Simulation summary

Pd-for-Cu substitution in amorphous Cu₅₀Ta₅₀, site-averaged; DFT (r2SCAN) (remark: a learned potential made the glass); Pd Bader charge: -1.02 e; atomic volume of Pd from Bader analysis: 16.9 Å^3; local magnetic moment of Pd: 0 μB; minimum interatomic distance to Pd: 2.51 angstrom
clean Co(0001), I atom (bonded to 3 Co of the surface) of reacted HI (split into I (on Co) and H (on Co)), 1.19 nm⁻² coverage; PBEsol ΔSCF on r2SCAN+rVV10 geometries (remark: not checked against measurements; other products may be lower); I 3d5/2 BE shift (after adding the work function of the surface without adsorbates, reference: I attached to H in HI vapor): -2.82 eV